{"compound": "Li3CuBr3Cl", "space_group": "P3m1", "method": "r2SCAN", "V/N [Å^3/atom]": 23.2}
{"compound": "Na3NbSe4", "space_group": "I-43m", "method": "r2SCAN+rVV10", "V/N [Å^3/atom]": 25.2}